Computed values

Q: What does r2SCAN+rVV10 give for one Ar atom in low-density amorphous SiO$_{2}$ (single-cell bottleneck in a ring containing 8 silicon and 8 oxygen atoms, center-to-nearest-atom distance 2.74 Å in the pristine glass, closest approach 2.90 Å between Ar and O) (remark: not checked against measurements; the glass is a bond-switching model)?
A: The barrier to permeation (highest point of the easiest path through the glass, relative to the free gas) is 0.01 eV, the barrier to diffusion (highest point of the easiest path through the glass, relative to the lowest site) is 0.27 eV and the zero-point correction to the barrier to permeation is 0.01 eV.